Benchmark for antifluorite Cu2Se

Density. Calculations give 6.837 g/cm³ with PBE and 6.91 g/cm³ with HSE06. In the lab it is 6.84 g/cm³ (cubic C1).